DFT results

The (0001) surface of CaNi in R-3m was studied in r2SCAN+rVV10, where its surface formation energy equals 0.5 J/m².
Within r2SCAN+rVV10, a (001)-oriented VMo2O8 surface in C2/m, #12 is found to have a surface formation energy of 0.3 J/m².
Within DFT-r2SCAN, a (101)-oriented Hf24CrSi15 surface in Imm2, #44 is found to have a surface formation energy of 2.3 J/m².
a (112)-oriented V20PtSi4C7 surface in Cmm2, #35 was studied in DFT-r2SCAN, where its surface formation energy equals 2.7 J/m².
a (110)-oriented Ti3V3Ge5 surface in C2/m, #12 was studied in DFT-r2SCAN, where its surface formation energy equals 1.8 J/m².
a (111)-oriented Cs2AgBiCl6 double perovskite surface in Fm-3m, #225 was studied in r2SCAN+rVV10, where its surface formation energy equals 0.3 J/m².
Within r2SCAN+rVV10, the (102) surface of BaCaTi2O6 in Amm2 (remark: may be polar) is found to have a surface formation energy of 2.8 J/m².
a (110)-oriented CaBeO2 surface in I-42d, #122 was studied in DFT-r2SCAN, where its surface formation energy equals 0.6 J/m².
Within DFT-r2SCAN, a (101)-oriented CaCu6In6 surface in Immm, #71 is found to have a surface formation energy of 0.9 J/m².
Within r2SCAN+rVV10, the (120) surface of LiGaSe2 in Pna21 is found to have a surface formation energy of 0.5 J/m².
The (101) surface of CuHg2InSe4 in I-42m was studied in r2SCAN+rVV10, where its surface formation energy equals 0.4 J/m².
Within r2SCAN+rVV10, a (110)-oriented ZrNb2C surface in Cmmm, #65 is found to have a surface formation energy of 2.8 J/m².